First-principles data

orthorhombic BaGa2B2O7 [Cmcm], V(B)⁰, 24 atoms per supercell by r²SCAN+D3(BJ) -> M_tot per cell 3 μB
trigonal PbCo2F6 [P-31m], Pb(i)⁰, 27 atoms per supercell by B1WC -> M_tot per cell 18 μB, largest atomic spin magnetic moment 2.735 μB
ZrCl2I2 [P2/c], neutral I vacancy, 30-atom cell by N12 -> M_tot per cell 1 μB, largest atomic spin magnetic moment 0.360 μB
orthorhombic YCuPbS3 [Pnma], Sb(Pb), on 1 of 8 sublattice sites by r²SCAN+rVV10 -> M_tot per cell 1 μB, largest atomic spin magnetic moment 0.358 μB
tetragonal Cu2CoSnSe4 [I-42m], vanadium incorporated on the Sn sublattice, on 1 of 4 sublattice sites by N12 -> M_tot per cell 1.06 μB, largest atomic spin magnetic moment 1.818 μB
cubic Pt7Cu [Fm-3m], Ni(Cu), on 1 of 4 sublattice sites by GGA-PBEsol (remark: doubtful) -> M_tot per cell 2.091 μB
rhombohedral ordered In0.5Ga0.5P [R-3m], V(In)⁰, 32 atoms per supercell by r²SCAN (remark: doubtful: the moment doesn't fit the electron count, so bands are partly filled on this k-mesh) -> M_tot per cell 0.556 μB, largest atomic spin magnetic moment 0.069 μB
CaSb2F12, neutral F vacancy (site 5 of 6) in a sheet, 30-atom cell by DFT-LDA -> M_tot per cell 1 μB, largest atomic spin magnetic moment 0.285 μB
Mo3InS3 [P63/m], neutral In interstitial, 28-atom cell by r²SCAN (remark: doubtful) -> M_tot per cell 0.300 μB, largest atomic spin magnetic moment 0.051 μB
triclinic NaH4O2I [P-1], Se(I), on 1 of 6 sublattice sites by GGA-PBEsol -> M_tot per cell 1 μB, largest atomic spin magnetic moment 0.414 μB
CdTe, Gd(Cd), on 1 of 16 sublattice sites by GGA-PBEsol (remark: doubtful) -> M_tot per cell 6.513 μB, largest atomic spin magnetic moment 6.718 μB
cubic ordered Mg0.75Zn0.25O [P-43m], V(Zn)⁰, 32 atoms per supercell by DFT-LDA -> M_tot per cell 2 μB, largest atomic spin magnetic moment 0.374 μB
orthorhombic Sb2SeTe2 [Pnma], As(Se), on 1 of 8 sublattice sites by DFT-LDA (remark: doubtful) -> M_tot per cell 0.484 μB, largest atomic spin magnetic moment 0.099 μB
Ni2SiO4 spinel, Li(Si), on 1 of 4 sublattice sites by r²SCAN -> M_tot per cell 13 μB, largest atomic spin magnetic moment 1.603 μB
orthorhombic LiCaSb [Pnma], Cd(Li), on 1 of 8 sublattice sites by LAK (remark: doubtful) -> M_tot per cell 0.483 μB, largest atomic spin magnetic moment 0.060 μB
zircon (ZrSiO4), As(O), on 1 of 32 sublattice sites by AM05 -> M_tot per cell 1 μB, largest atomic spin magnetic moment 0.366 μB
α-UO3 [P-3m1], P substituting for O (2-fold site), 1 in 27 by r²SCAN -> M_tot per cell 1 μB, largest atomic spin magnetic moment 0.400 μB
Li2LaBiSe4 [P2/m], Sb substituting for Se (next to 2 Bi, 1 La and 3 Li), 1 in 16 by HSE (remark: doubtful) -> M_tot per cell 0.500 μB, largest atomic spin magnetic moment 0.135 μB
cubic Sr2TiCrO6 [Fm-3m], Cl(O), on 1 of 24 sublattice sites by HSEsol -> M_tot per cell 9 μB, largest atomic spin magnetic moment 2.356 μB
tetragonal Fe2Co5Ni [I4/mmm], V(Ni)⁰, 32 atoms per supercell by GGA-PBEsol -> M_tot per cell 54.23 μB, largest atomic spin magnetic moment 2.601 μB
Cd5Zn5S8Se2 [Cm], neutral Zn vacancy (site 2 of 5), 40-atom cell by r²SCAN+rVV10 (remark: doubtful: the moment doesn't fit the electron count, so bands are partly filled on this k-mesh) -> M_tot per cell 0.990 μB, largest atomic spin magnetic moment 0.267 μB
tetragonal LiAgCl2 [P-4m2], S(Cl), on 1 of 16 sublattice sites by r²SCAN+D4 -> M_tot per cell 1 μB, largest atomic spin magnetic moment 0.414 μB
monoclinic K2SrZn2S4 [C2/m], Sb(S) (3-fold site), on 1 of 24 sublattice sites by GGA-PBEsol -> M_tot per cell 1 μB, largest atomic spin magnetic moment 0.286 μB
Bi2Ge3O9 [P63/m], Ti substituting for Bi, 1 in 4 by PBEsol+SOC -> M_tot per cell 0.991 μB, largest atomic spin magnetic moment 0.763 μB, largest orbital moment magnitude on any atom 0.003 μB